Computed values

Crystal; Space group; System; Method; Result
Ga1 La1 Rh1; P4/nmm; Zn_Ga, 1 of 8 replaced; r²SCAN; mean density of states in a window of roughly ±0.4 eV centred on EF 0.691 states/eV per atom
Ta2Ge; I4/mcm; neutral Ge vacancy, 24-atom cell; OFR2; mean density of states in a window of roughly ±0.4 eV centred on EF 0.637 states/eV per atom
Co1 Ir1 Mn6; P-6m2; Pd_Co, 1 of 6 replaced; r²SCAN; mean density of states in a window of roughly ±0.4 eV centred on EF 1.028 states/eV per atom
Al3 Ir1 Ti1; Pm-3m; neutral Hᵢ, simulation box of 30 atoms; DFT-LDA; "mean density of states in a window of roughly ±0.4 eV centred on EF 0.910 states/eV per atom; total spin magnetic moment of the cell 0.011 μB; max. atomic spin moment ms 0.001 μB"